Computed values

Calculations on monoclinic hafnium silicate (HfSiO4) (P21/m) with mBJ yield a calculated electronic band gap of 6.81 eV. Measurements on HfSiO4 (amorphous) find a band gap of 6.0 eV.